Calculated properties

When ZrBaN₂ [I4̄2d, no. 122] is calculated with PBEsol, the static relative permittivity is 16.8. When antiperovskite Ca3SnO [Pm-3m] is calculated with r2SCAN, the arithmetic mean of the Voigt and Reuss shear moduli is 51.48 GPa, the modulus of elasticity (Hill average) is 120.3 GPa, the C11 is 122.0 GPa, the C12 is 29.78 GPa and the C44 is 55.41 GPa.